Simulation summary

Compound & Symmetry & Case & Functional & Remark & Result \\
\hline
HgZnSe2 & P3m1 & biaxially strained by +1% in the (0001) plane & PBE & - & energy relative to the unstrained cell 1.095 meV/atom; mean in-plane stress, positive in tension 0.816 GPa \\
Hf4WSi5 & R-3m & at 3 GPa & PW91 & - & volume 18.2 Å³/atom \\
Ti3VO6 & Pm & -1% strain applied along the [010] axis & PET-OMat-S (machine-learned potential) & doubtful: it relaxed to a cell whose proportions differ from the given one's by over 8% & energy relative to the unstrained cell 0.750 meV/atom; uniaxial stress, positive in tension -2.039 GPa \\
ZrTa7C8 & P2/m & under an applied pressure of 2.5 GPa & optB88-vdW & - & density of states within about 0.4 eV of the Fermi level 0.315 states/eV per atom \\
NiBNP & P-6m2 & biaxially strained by +1.2% in the (0001) plane & rev-vdW-DF2 & - & lattice constant a 3.186 Å; lattice constant c 6.293 Å; density 3.436 g/cm³; mean distance to the nearest neighbour 1.839 Å; shortest distance from P to its first shell of neighbours 1.839 Å; longest distance from P to its first shell of neighbours 1.839 Å \\
Ge3Sn3N8 & R3 & - & LDA & doubtful & hole mass (harmonic mean over directions) 1.706 m_e \\
AgPAsI & Pmm2 & - & r²SCAN+rVV10 & doubtful: it includes the strain energy of another functional's geometry & energy of formation 0.26 eV/atom \\
BaCaTi2O6 & P4/mmm & +4.5% biaxial strain in the (001) plane & rigid-ion Morse (force field) & - & volume 12.7 Å³/atom \\